First-principles data

According to DFT-r2SCAN, Bi12TiO20 (space group I23) (remark: signs depend on the cell's orientation) has an e<sub>14</sub> of 1.25 C/m².

According to DFT-r2SCAN, 10H-ZnS (space group P63mc) (remark: signs depend on the cell's orientation) has an e<sub>15</sub> of -0.08 C/m², an e<sub>31</sub> of -0.09 C/m² and an e<sub>33</sub> of 0.16 C/m².

According to r2SCAN+rVV10 and r2SCAN, monoclinic POF (space group P2<sub>1</sub>) (remark: signs depend on the cell's orientation) has an e<sub>34</sub> of -0.05 C/m² and an e<sub>36</sub> of 0.15 C/m².

At the r2SCAN+rVV10 and r2SCAN level, monoclinic InSbSe (space group Cm) (remark: signs depend on the cell's orientation) shows an e<sub>31</sub> of -0.02 C/m², an e<sub>32</sub> of -0.04 C/m², an e<sub>33</sub> of -0.13 C/m² and an e<sub>35</sub> of -0.08 C/m².